Task: estimate the PBEsol result for a single Ge adatom on Ru(10-10).
Answer: shortest distance to an Ru atom at the most stable adsorption site 2.53 angstrom, adatom height at the lowest-energy site, relative to the outermost atom of the clean surface 1.45 angstrom, Bader partial charge at the energetically preferred site 0.15 e and magnitude of the Hirshfeld atomic spin population N↑ − N↓ of the adatom at the minimum-energy site 0.00 Bohr magnetons